Simulation summary

crystal  symmetry  case  theory  logarithmic mean energy of the phonons that couple with 0.1 electrons per atom in r2SCAN [meV]
lithium telluride  P4/nmm  carriers: electrons, per-atom: 0.1  r2SCAN meta-GGA  11.7